Within a fit to the RPA's screening (on r2SCAN's bands), ordered In1.5Ga0.5O3 [R-3] is found to have an inverse screening radius of 1.41 Å⁻¹. Within a fit to the RPA's screening (on r2SCAN's bands), Ge1 O4 Zr1 [I4_1/a] is found to have an inverse screening radius of 1.50 Å⁻¹. Cd2SeS [I-42d] was studied in a fit to the RPA's screening (on r2SCAN's bands), where its inverse screening radius equals 1.19 Å⁻¹. Cd2 O5 U1 [C2/c] was studied in a fit to the RPA's screening (on r2SCAN's bands), where its inverse screening radius equals 1.39 Å⁻¹. Ag1 Ga1 O4 Zn2 [I-42m] was studied in a fit to the RPA's screening (on r2SCAN's bands), where its inverse screening radius equals 1.38 Å⁻¹. Ba3 La4 O9 [Cc] was studied in a fit to the RPA's screening (on r2SCAN's bands), where its inverse screening radius equals 1.37 Å⁻¹. Within a fit to the RPA's screening (on r2SCAN's bands), C36 Ga11 N12 Sb1 Si36 [Cm] is found to have an inverse screening radius of 1.41 Å⁻¹. Within a fit to the RPA's screening (on r2SCAN's bands), BiB3O6 [Pca21] is found to have an inverse screening radius of 1.47 Å⁻¹. Cd2 S1 Se2 Zn1 [Cmc2_1] was studied in a fit to the RPA's screening (on r2SCAN's bands), where its inverse screening radius equals 1.21 Å⁻¹. AlF3 [Cmcm] was studied in a fit to the RPA's screening (on r2SCAN's bands), where its inverse screening radius equals 1.46 Å⁻¹. Within a fit to the RPA's screening (on r2SCAN's bands), Ag1 Ga1 Te3 Zn1 [Cm] is found to have an inverse screening radius of 1.16 Å⁻¹. Within a fit to the RPA's screening (on r2SCAN's bands), chalcopyrite AgAlSe2 [I-42d] is found to have an inverse screening radius of 1.21 Å⁻¹. Within a fit to the RPA's screening (on r2SCAN's bands), Mg4CdTe5 [P3m1] is found to have an inverse screening radius of 1.09 Å⁻¹. Al3 Ba3 N5 [P-1] was studied in a fit to the RPA's screening (on r2SCAN's bands), where its inverse screening radius equals 1.32 Å⁻¹. O5 Sr1 Zn4 [P6_3mc] was studied in a fit to the RPA's screening (on r2SCAN's bands), where its inverse screening radius equals 1.34 Å⁻¹. Within a fit to the RPA's screening (on r2SCAN's bands), geikielite (MgTiO3) [R-3] is found to have an inverse screening radius of 1.44 Å⁻¹. Be1 Ge1 N2 [Pna2_1] was studied in a fit to the RPA's screening (on r2SCAN's bands), where its inverse screening radius equals 1.47 Å⁻¹. Within a fit to the RPA's screening (on r2SCAN's bands), pyrargyrite Ag3SbS3 is found to have an inverse screening radius of 1.29 Å⁻¹. Within a fit to the RPA's screening (on r2SCAN's bands), Ag1 Nb1 Rb2 S4 [Fddd] is found to have an inverse screening radius of 1.20 Å⁻¹. Ag2 Cd1 S2 Se2 Sn1 [C2] was studied in a fit to the RPA's screening (on r2SCAN's bands), where its inverse screening radius equals 1.20 Å⁻¹. Within a fit to the RPA's screening (on r2SCAN's bands), Al1 Cd1 S1 Sb1 [Pca2_1] is found to have an inverse screening radius of 1.17 Å⁻¹. Ag1 Al1 Mg2 S4 [I-42m] was studied in a fit to the RPA's screening (on r2SCAN's bands), where its inverse screening radius equals 1.23 Å⁻¹. luzonite-type Ga0.75Al0.25As was studied in a fit to the RPA's screening (on r2SCAN's bands), where its inverse screening radius equals 1.18 Å⁻¹. Within a fit to the RPA's screening (on r2SCAN's bands), CaZn2Se3 [Cc] is found to have an inverse screening radius of 1.19 Å⁻¹. Within a fit to the RPA's screening (on r2SCAN's bands), Be1 P4 Si2 Zn1 [I-4] is found to have an inverse screening radius of 1.27 Å⁻¹. Within a fit to the RPA's screening (on r2SCAN's bands), HoAgTe2 [P-421m] is found to have an inverse screening radius of 1.22 Å⁻¹. Within a fit to the RPA's screening (on r2SCAN's bands), Cu2 Mg1 Se4 Si1 [Pmn2_1] is found to have an inverse screening radius of 1.22 Å⁻¹. Al8 In8 O32 Sn1 Zn7 [Fmm2] was studied in a fit to the RPA's screening (on r2SCAN's bands), where its inverse screening radius equals 1.37 Å⁻¹. ordered Mg0.5Zn0.5Se [Pmn2_1] was studied in a fit to the RPA's screening (on r2SCAN's bands), where its inverse screening radius equals 1.17 Å⁻¹. Cu1 La1 S3 Sr1 [Cmcm] was studied in a fit to the RPA's screening (on r2SCAN's bands), where its inverse screening radius equals 1.28 Å⁻¹. Within a fit to the RPA's screening (on r2SCAN's bands), Ag2CdSiTeS3 [Cm] is found to have an inverse screening radius of 1.24 Å⁻¹. Al1 B1 Mg1 O4 [Pnma] was studied in a fit to the RPA's screening (on r2SCAN's bands), where its inverse screening radius equals 1.50 Å⁻¹.